rhombohedral H4 Hf4 I4 Se3 Te1 (R3m, no. 160) / DFT-LDA (remark: doubtful: it includes the strain energy of another functional's geometry) / excess enthalpy over a mechanical mixture of R3m HfTeHI and R3m HfSeHI: 2.681 meV atom⁻¹